- MoWTa (space group I4mm, No. 107): r2SCAN electronic density of states near the Fermi level (within about 0.2 eV) 0.379 states/eV per atom, average band velocity magnitude at E_F 7.996 10⁵ m/s
- LiBr (lithium bromide), slab cut parallel to the (112̄0) plane, around 8 angstroms thick, outermost bromine swapped out for fluorine: HSE06 theoretical bandgap 5.93 eV
- HgCd₂SeTe₂ (space group Cm, No. 8), neutral Cd vacancy defect (next to 2 Se and 2 Te), vs. pure elements, 36 atoms/cell: PBEsol+D3 (remark: doubtful: it includes the strain energy of another functional's geometry) formation enthalpy 2.60 eV
- Al₆Au₂Pd (space group C2/m, No. 12), neutral Al vacancy defect (next to 6 Al, 2 Au and 2 Pd), simulation box of 45 atoms: r2SCAN electronic density of states near the Fermi level (within about 0.4 eV) 0.328 states/eV per atom
- IrCoGa2 (space group P4/mmm), (110) surface, 6.3 Å film: LDA electronic density of states near the Fermi level (within about 0.2 eV) 0.907 states/eV per atom, spin polarization P close to the Fermi level -39.95 %, largest local spin magnetic moment μ_spin 0.519 μ_B
- Al₅Mo (space group R3̄c, No. 167), Al-site Ga (next to 9 Al and 3 Mo), substituted fraction x = 1/40: HISS electronic density of states near the Fermi level (within about 0.4 eV) 0.197 states/eV per atom
- In₂KF₇ (space group Cmmm, No. 65): LDA (remark: doubtful: it includes the strain energy of another functional's geometry) enthalpy of formation -2.79 eV per atom
- Cd₂ZnMg₂O₅ (space group Cm, No. 8): SevenNet-0 (machine-learned potential) enthalpy of formation -1.75 eV per atom
- (100)-oriented ordered In₀.₂Al₀.₈P surface (space group I4̄, No. 82), 13.1-Å-thick slab: r2SCAN+D3(BJ)-ATM IP 5.25 eV
- Al₈N₄AsP₃ (space group Cm, No. 8): r2SCAN density ρ 3.080 g/cm3, ⟨d_NN⟩ 2.021 angstrom, lattice parameter a 11.10 angstrom, b 6.877 angstrom, c-axis length 8.326 angstrom, interaxial angle β in the conventional cell 131.8 deg
- (100)-oriented Al₂SrTe₄ surface (space group P4/nbm, No. 125), 12.3-Å-thick slab: r2SCAN+rVV10 (remark: doubtful: it includes the strain energy of another functional's geometry) γ_surf 0.31 J/m2
- Ti2Pt2In (space group P4/mbm), (100) surface, 7.4 Å film: HSEsol electronic density of states near the Fermi level (within about 0.2 eV) 0.507 states/eV per atom